Simulation summary

Calculations on AgNa3Cs2F6 (C2) with DFT (PBEsol) yield a m_e* of 0.55 m₀.
Calculations on Hg2SnSiP4 (I-4) with PBEsol+D3 yield a m_e* of 0.06 m₀.
With r²SCAN+rVV10, we obtain for SrGe2Br3Cl3 (Cm) (remark: doubtful) a m_e* of 0.73 m₀.
With r2SCAN meta-GGA, we obtain for AgLaCs2I6 (P-3m1) a m_e* of 1.16 m₀.
Calculations on Mg5AsP7 (Cm) with mTASK yield a m_e* of 0.31 m₀.
Calculations on CdSrBaF6 (Imm2) with r2SCAN meta-GGA yield a m_e* of 0.59 m₀.
With DFT (PBEsol), we obtain for AlLuGa2S6 (R3) a m_e* of 0.22 m₀.
With DFT (PBEsol), we obtain for ThCdK2S4 (P2/m) a m_e* of 0.63 m₀.
With DFT-LDA, we obtain for La2TeH4 (R-3m) a m_e* of 0.72 m₀.
With r²SCAN+D3(BJ), we obtain for Sr4TeSe3 (R-3m) a m_e* of 0.38 m₀.
Calculations on Ag2CdSiS3Se (Cm) with r2SCAN meta-GGA yield a m_e* of 0.19 m₀.
Calculations on Sn2ZnHgP4 (I-4) with DFT (PBEsol) (remark: doubtful: the gap is so narrow that the bands may be inverted) yield a m_e* of 0.02 m₀.
With TASK, we obtain for PbMgCs2Se2S2 (C2) a m_e* of 2.27 m₀.
Calculations on BeCdGe2P4 (I-4) with r2SCAN meta-GGA yield a m_e* of 0.27 m₀.
With r2SCAN meta-GGA, we obtain for GaBP2 (P3m1) a m_e* of 0.31 m₀.
With MS2, we obtain for GaK2H5 (P4/mmm) a m_e* of 0.42 m₀.
Calculations on ScLuRb2S4 (P-3m1) with WC yield a m_e* of 0.77 m₀.
With mBJ, we obtain for SnHf2GeO8 (Cmm2) a m_e* of 0.53 m₀.
Calculations on Bi4Mg4Rb3K (I4mm) with r2SCAN meta-GGA yield a m_e* of 0.10 m₀.
Calculations on RhKTe2 (P-3m1) with r2SCAN meta-GGA yield a m_e* of 0.28 m₀.
Calculations on ZnMg3Se4 (Amm2) with DFT (PBEsol) yield a m_e* of 0.18 m₀.
Calculations on ZnSiN2 (R-3m) with mBJ yield a m_e* of 0.46 m₀.
With vdW-DF-C09, we obtain for Zn4S2SeTe (I-42m) a m_e* of 0.12 m₀.
Calculations on NaRbS (F-43m) with r2SCAN meta-GGA yield a m_e* of 0.34 m₀.